Simulation summary

pristine (0001) facet of alpha-Al₂O₃, band of the antisymmetric Al-O stretch of O bonded to three Al and Hf (mixed with the symmetric Hf-O stretch of O bonded to three Al and Hf; Al-O stretch of O bonded to three Al and Hf; the higher in wavenumber of 2 such; one mode per cell) at the reacting site before the step HfCl3* → HfCl2* + Cl* (earlier: HfCl4 dissociates at its bond to Cl), 1.4 nm² supercell by DFT (PBEsol) (remark: other bonds also changed, which the equation doesn't show) -> mean length of the stretching bonds 1.810 Å
transition state for gas-phase ligand exchange between WH(O)F₃ and AlH₃ to give WH₂(O)F₂ and AlH₂F, along the singlet reaction coordinate by ωB97X-V -> Al-F distance (forming bond) 3.39 Å, Al-F Mayer bond order (forming bond) 0.00
Sb on S's site in free-standing monolayer GaS by hybrid DFT (HSE06) (remark: such sites, shapes and spins missed their lab check) -> net spin moment (charge +1) 0.0 μB, distance from the Sb atom to its nearest neighbour, Ga (charge +1) 2.47 Å, Bader charge of the Sb atom (charge +1) -0.47 e, net spin moment (charge 0) 1 μB, distance from the Sb atom to its nearest neighbour, Ga (charge 0) 2.57 Å, Bader charge of the Sb atom (charge 0) -0.24 e
titanium silicide TiSi₂ (space group Fddd), free-standing (111) slab, 0.87 nm thick,, a<b<c axis convention, 14 atomic layers, both sides ending in Si with the cut 0.28 Å above the next Si layer, ordered layer of adsorbed F (4.4 atoms/nm²) on the top surface by PBEsol on rescaled r2SCAN geometries (remark: not checked against measurements; for the clean film: partly reconstructed from the ideal cut) -> adsorption energy per F atom (against ½ F2, negative if bound, without zero-point energy) -3.84 eV
RuTi intermetallic (space group Pm-3m), vacancy-mediated Pd diffusion, Ru sublattice, paired with V_Ru, rich limits at the elemental references or the onset of spontaneous vacancy formation, other compounds not considered by optB86b-vdW on r2SCAN geometries (remark: the same calculation in r2SCAN missed its lab check; an upper bound; diffusion in real samples may be far faster) -> activation energy of diffusion with equilibrium vacancies (Ru-rich) 6.46 eV, activation energy of diffusion with equilibrium vacancies (Ti-rich) 4.93 eV
Cl-doped γ-InSe (space group R3m), 3.12% Cl on the Se sublattice, 5.3×10²⁰ cm⁻³, layered bulk, ordered neutral dopant array, site with 3 nearest In in its layer's upper half along z, undoped-host r2SCAN+rVV10 cell, no SOC by HSE06 on r2SCAN+rVV10 geometries (remark: not checked against measurements) -> band velocity relative to the undoped band's (corrected for the array's band folding, at the Fermi surface) 0.96, spectral weight kept by the unfolded band (at the Fermi surface) 96 %, share of the band on Cl (at the Fermi surface) 2.7 %, share of the band on the replaced atom before doping (at the Fermi surface) 1.2 %
tetragonal rutile SnO₂, Nb-Al pair (Nb_Sn–Al_Sn), charge +1, spin 1/2, about Cs symmetry, nucleus: Sn with 6 O at 2.03 to 2.25 Å, 2.25 Å from the atom with the most spin by hybrid DFT (HSE06) -> net spin on the atom (in its Voronoi cell) -0.006 electrons, net s spin on the atom (in its PAW sphere) -0.002 electrons, net p spin on the atom (in its PAW sphere) -0.005 electrons, net d spin on the atom (in its PAW sphere) -0.003 electrons
the reaction Ir(MeCp)(cod)* → Ir(cyclo[CCH2CH2CHCHCH2CH2CH])(MeCp)* + H* on Ir(111) precovered with 3.7 NH per nm², 1.61 nm² cell, cod: 1,5-cyclooctadiene by harmonic transition-state theory on optB88-vdW//rev-vdW-DF2 (remark: the same calculation in rev-vdW-DF2 missed its lab check on clean surfaces' barriers; the layer has a lower arrangement that the search missed; the search may have missed a lower arrangement of the layer; any barrier to entering the layer is left out; may be too fast, as any rise to the separated fragments isn't counted) -> log10 of the reaction probability per collision from the gas (300 °C, if the layer doesn't block it) -3.1
hydroxylated (-111) surface of monoclinic HfO₂ with 2.3 terminal OH/nm² and 2.3 bridging OH/nm², band of the bend of OH bonded to two Hf (the 2nd highest in wavenumber of 4 such; one mode per cell) at the reacting site after the step O-H* + O-Hf(OH)3* → (O)2Hf(OH)2* + H2O (earlier: HfCl4 binds at O-H and loses Cl as HCl, then H2O replaces the grafted group's Cl with OH, releasing HCl (three times)), 1.3 nm² supercell by DFT (PBEsol) (remark: not checked against measurements; the product may have lower forms) -> infrared intensity (per cell, field normal to the surface) 18 km/mol
single rhodium adatom at the B-type step edge, with its triangular microfacet, on gold (111) by DFT (PBEsol) (remark: the same calculation in r2SCAN+rVV10 missed its lab check on metal adatoms; the adatom is metastable, as it's lower once it enters or rearranges the surface; functionals disagree on its spin) -> adsorption energy at the step's foot, from the free atom (negative if bound) -4.804 eV
the gas-phase oxidative addition Ru(CH3)Cp(CO) + GeH4 → RuH(GeH3)(CH3)Cp(CO) by PBE0-D3(BJ)//ωB97X-D3(BJ) (remark: the same calculation in ωB97M-V missed its lab check on transition metals' reaction enthalpies) -> reaction enthalpy at 298 K -152.1 kJ/mol
non-crystalline Nb₂O₅, one N2 molecule, most stable site in a single supercell, center 2.73 Å from the nearest unperturbed host atom, shortest guest–host distance d(N–O) = 2.66 Å, static by r2SCAN+rVV10 (remark: a learned potential made the glass) -> Bader charge of the molecule -0.03 e, bond length in the molecule 1.112 Å, largest displacement of an atom of the glass 0.14 Å, strain energy of the glass 0.09 eV
clean Ge(001)-2x1, reaction AsH2C(CH3)3(g) → AsHC(CH3)3* + H* (dissociative adsorption; AsHC(CH3)3 goes to the Ge atom and H to the Sn atom) at the two atoms of one dimer (bare Ge and bare Sn), surface cell area 2.56 nm² by HSE06-D3(BJ)//r2SCAN+rVV10 (remark: not checked against measurements) -> adsorption energy before reaction (negative if bound) -1.57 eV, reaction energy (from the separated reactants to the product) -1.62 eV
SiO2 on 4H-SiC(11-20), Si atom (bonded to 3 C at 1.84 to 1.87 Å and 1 O at 1.84 Å; 1.9 Å from the defect's centre; 2.3 Å into the 4H-SiC from the interface) at a C vacancy (charge +2; 2.2 Å into the 4H-SiC from the interface) in a stack by PBEsol ΔSCF on HSE06 geometries (remark: atoms' shifts narrowly missed their lab check; one small model of the interface; atoms move off their sites; a final state kept from drawing electrons into an empty level; the frozen core made Si's shifts 12% too large in test molecules) -> core-level Si 2p binding-energy shift (relative to the same atom without the defect) 1.67 eV, initial-state part of the Si 2p shift (relative to the same atom without the defect) 1.63 eV, final-state (screening) part of the Si 2p shift (relative to the same atom without the defect) 0.04 eV
adsorbed Mn monomer on compressively strained Cu(111) (3%, biaxial) by DFT (PBEsol) (remark: not checked against measurements) -> hopping diffusion barrier in the easiest direction 0.021 eV
Al7BN8 (space group Cm), Ba on B's site, an ordered alloy by hybrid DFT (HSE06) (remark: this charge state isn't settled) -> distance from the Ba atom to its nearest neighbour, N (charge +2) 2.42 Å, displacement of the Ba atom from the lattice site (charge +2) 0.08 Å, distance from the Ba atom to its nearest neighbour, N (charge +1) 2.40 Å, displacement of the Ba atom from the lattice site (charge +1) 0.17 Å, distance from the Ba atom to its nearest neighbour, N (charge 0) 2.43 Å, displacement of the Ba atom from the lattice site (charge 0) 0.09 Å
a-In–Ga–Zn–O with cation ratio In:Ga:Zn = 10:1:1, In atom (bonded to 5 O; 2.89 Å from the defect) at interstitial H (charge -1; as H on metal; nearest metals Ga at 1.6 Å, In at 2.9 Å, In at 3.1 Å, Zn at 3.2 Å and In at 3.3 Å) by DFT (r2SCAN) (remark: not checked against measurements; a learned potential made the glass; the structure isn't a minimum in HSE06; usually not the lowest form at this charge; without the cell's charged background, about 0.2 eV higher per unit of positive charge; with the core hole its sign may differ) -> initial-state In 1s binding-energy shift (relative to its element's mean in the defect-free film) 0.47 eV, initial-state In 1s binding-energy shift (relative to the same atom without the defect) 0.02 eV
surface reaction SiBrCl₂_ads → SiCl₂_ads + Br_ads on tetragonal MoSi₂(110) terminated by both Mo and Si atoms by optB88-vdW//rev-vdW-DF2 (remark: the same calculation in rev-vdW-DF2 missed its lab check) -> activation barrier from the adsorbed reactant 0.00 eV
reaction Ti(N(CH3)2)2Cl* → Ti(N(CH3)2)Cl* + N(CH3)2* on Si/Ti-terminated Ti5Si3(0001) by r2SCAN+rVV10//rev-vdW-DF2 (remark: the same calculation in rev-vdW-DF2 missed its lab check; run without spin, with rev-vdW-DF2's change with spin added; the program warned about an electronic state) -> activation barrier from the adsorbed reactant 0.64 eV
hexagonal BN, vacancy-C pair (V_B–C_B), expt. lattice, Q = -2 by DFT (r2SCAN) (remark: such values missed their lab check, which had only other elements) -> initial-state B 1s binding-energy shift from the perfect crystal (one atom 4.2 Å from the defect's centre) -1.03 eV
one P atom on free-standing monolayer 1H-WS2 with two S vacancies, one in each face and as close as they can be, at the transition state for passing through by RPBE-D3(0) on r2SCAN+rVV10 geometries (remark: bonds of the sheet break open) -> net spin moment 1 μB
2H-AlN, Mo on the Al site (Mo_Al), charge +2, spin 1/2, about Cs symmetry, nucleus: Al with 4 N at 1.86 to 1.94 Å, 3.21 Å from the atom with the most spin, mean of 2 alike by DD-PBE0 on HSE06 geometries (remark: the isotropic part lacks core polarization) -> isotropic ²⁷Al hyperfine coupling a 18.3 MHz, axial ²⁷Al hyperfine coupling b (A∥ = a + 2b) 1.90 MHz
unpassivated Si(100) surface, p(2×2) reconstruction with buckled dimers, etch step COF2(g) → COF (on 2 Si) + F (on 1 Si) (COF2 breaking its C-F bond), surface unit cell of 1.18 nm² by r2SCAN+rVV10 (remark: the path starts from an adduct; the saddle covers only a later part of the step) -> zero-point correction to the activation barrier (from the adsorbed state) -0.03 eV
cubic GaAs, H-vacancy pair (Hᵢ–V_As), total magnetic moment 1 μB for q = +1 and 0 μB for q = 0 by DD-r2SCAN (remark: one charge is never the lowest (negative U)) -> transition level above valence band (+1/0) 0.36 eV, transition level below conduction band (+1/0) 0.99 eV